{"compound": "Ba-I", "system": "+3% biaxial strain in (001), no Poisson relaxation", "method": "DFT-PBEsol", "ρλ figure of merit for basal-plane transport [10⁻¹⁶ Ω m²]": 25.04, "product of resistivity and electron mean free path along the c direction [10⁻¹⁶ Ω m²]": 25.82, "E_strained − E_unstrained [meV per atom]": 6.154, "mean biaxial stress (tension positive) [GPa]": 0.531}
{"compound": "AgPd", "space_group": "P3m1", "method": "DFT-r2SCAN", "ρλ figure of merit for basal-plane transport [10⁻¹⁶ Ω m²]": 7.803, "product of resistivity and electron mean free path along the c direction [10⁻¹⁶ Ω m²]": 16.52}